Calculations on ordered Co2Hf0.5Zr0.5Si2 [Cmmm] (at 5 GPa) with LAK yield a DOS within ~0.2 eV of E_F of 0.394 states/eV per atom.
Calculations on Cd1 S2 Se2 Sn3 [R-3m] with SCAN (remark: doubtful: the gap is so narrow that the bands may be crossed or inverted) yield a calculated minimum direct band gap of 0.130 eV.